According to r2SCAN+U, Sc3Np(BO3)4 [R3] has a number of electrons in occupied 2p states per B atom of 1.0, an occupied B 2p band center relative to the valence band maximum of -6.49 eV, a number of electrons in occupied 2p states per O atom of 4.9 and an occupied O 2p band center relative to the valence band maximum of -4.79 eV.